Calculated properties

According to vdW-DF2, TiI4 adsorbed on the clean Cu(111) surface (adsorbed without dissociation, 1.14/nm²) has a shortest bond from adsorbate Ti to surface Cu of 2.47 Å.